1. germanium-I, Sb–vacancy defect pair (Sb_Ge–V_Ge), at the measured lattice, charge -1, spin 1, about C3v symmetry, nucleus: Ge with 4 Ge at 2.45 to 2.48 Å, 4.26 Å from the atom with the most spin, mean of 6 alike: HSE (remark: the ground state is unsure; probably depends on the cell's size; the isotropic part lacks core polarization) isotropic ⁷³Ge hyperfine constant -2.96 MHz, ⁷³Ge dipolar hyperfine constant T (A∥ = a_iso + 2T) -1.11 MHz